Computed values

According to GGA-PBE, the (110) surface of TiSnS4 (space group Imma) (7.5 Å film) (remark: doubtful: it includes the strain energy of another functional's geometry) has a surface energy γ of 0.2 J/m2. According to r²SCAN, In substituting for Mo (site 1 of 2) in δ-MoN (space group P63mc) (1 in 16) (remark: doubtful: the cells may differ in a second way, such as a distortion that only some of them made, so their differences needn't come from the stated change) has an energy of substitution of 3.5 eV. At the GGA-PBEsol level, the (100) facet of HfNiSi₂ (space group Pmn2₁, orthorhombic) (slab thickness = 7.7 Å) shows a surface energy γ of 1.6 J/m2. At the HSE06@PBE level, the (100) facet of HZO (space group Cmmm, orthorhombic) (slab thickness = 13.7 Å) shows a theoretical bandgap energy of 5.6 eV. According to PBE0@PBE, a sheet of GeH (space group P-3m1) (3 layers) has a theoretical smallest valence-to-conduction band gap at the same k-point of 2.547 eV. At the GGA-PBEsol level, the (010) facet of CuGaSSe (space group Cc, monoclinic) (slab thickness = 3.8 Å) shows an average nearest-neighbour interatomic distance of 2.241 Å, a distance between the top and bottom atomic planes of the slab of 2.535 Å and a shortest interatomic distance of 2.190 Å. At the LDA (VWN) level, L10 PdPt (space group P4/mmm) (remark: doubtful: it includes the strain energy of another functional's geometry) shows an alloy formation energy referenced to the Fm3̄m phases of platinum and palladium of -36.17 meV per atom. At the LDA+U level, the (11-20) surface of CuCrS2 (space group R3m) (5.3 Å film) shows a highest spin magnetic moment among all atomic sites of 3.371 μ_B.